Computed values

La4CNF2 (P2/m); r2SCAN; plasma frequency 3.93 eV; r.m.s. Fermi speed 5.55 ×10⁵ m/s; bulk resistivity × electron mean free path 18.7 ×10⁻¹⁶ Ω m²; min. plasma freq. 2.97 eV; highest plasma frequency ωp in any direction 4.38 eV; product of resistivity and electron mean free path along the most favourable axis 15.5 ×10⁻¹⁶ Ω m²
Pd5Au4In (P4/mmm); r2SCAN; plasma frequency 5.16 eV; r.m.s. Fermi speed 8.01 ×10⁵ m/s; bulk resistivity × electron mean free path 15.8 ×10⁻¹⁶ Ω m²; min. plasma freq. 4.81 eV; highest plasma frequency ωp in any direction 5.32 eV; product of resistivity and electron mean free path along the most favourable axis 14.3 ×10⁻¹⁶ Ω m²
MgMnRh2C (P4/mmm); r2SCAN; plasma frequency 3.50 eV; r.m.s. Fermi speed 3.68 ×10⁵ m/s; bulk resistivity × electron mean free path 15.9 ×10⁻¹⁶ Ω m²; min. plasma freq. 2.13 eV; highest plasma frequency ωp in any direction 5.26 eV; product of resistivity and electron mean free path along the most favourable axis 7.33 ×10⁻¹⁶ Ω m²
La8Ag (I4/mmm); r2SCAN; plasma frequency 3.11 eV; r.m.s. Fermi speed 2.98 ×10⁵ m/s; bulk resistivity × electron mean free path 16.7 ×10⁻¹⁶ Ω m²; min. plasma freq. 2.82 eV; highest plasma frequency ωp in any direction 3.63 eV; product of resistivity and electron mean free path along the most favourable axis 12.9 ×10⁻¹⁶ Ω m²
Tb5Ga3 (I4/mcm); r2SCAN; plasma frequency 1.77 eV; r.m.s. Fermi speed 2.04 ×10⁵ m/s; bulk resistivity × electron mean free path 35.2 ×10⁻¹⁶ Ω m²; min. plasma freq. 1.25 eV; highest plasma frequency ωp in any direction 1.98 eV; product of resistivity and electron mean free path along the most favourable axis 28.8 ×10⁻¹⁶ Ω m²
Y4CuGe8 (Pmm2); r2SCAN; plasma frequency 4.30 eV; r.m.s. Fermi speed 6.84 ×10⁵ m/s; bulk resistivity × electron mean free path 20.2 ×10⁻¹⁶ Ω m²; min. plasma freq. 1.53 eV; highest plasma frequency ωp in any direction 5.39 eV; product of resistivity and electron mean free path along the most favourable axis 13.0 ×10⁻¹⁶ Ω m²
V5Mo4Re (P4/mmm); r2SCAN; plasma frequency 6.84 eV; r.m.s. Fermi speed 6.97 ×10⁵ m/s; bulk resistivity × electron mean free path 7.92 ×10⁻¹⁶ Ω m²; min. plasma freq. 6.10 eV; highest plasma frequency ωp in any direction 7.18 eV; product of resistivity and electron mean free path along the most favourable axis 7.17 ×10⁻¹⁶ Ω m²
Pd5Au2Zn (I4/mmm); r2SCAN; plasma frequency 5.26 eV; r.m.s. Fermi speed 4.90 ×10⁵ m/s; bulk resistivity × electron mean free path 10.1 ×10⁻¹⁶ Ω m²; min. plasma freq. 4.78 eV; highest plasma frequency ωp in any direction 5.49 eV; product of resistivity and electron mean free path along the most favourable axis 9.02 ×10⁻¹⁶ Ω m²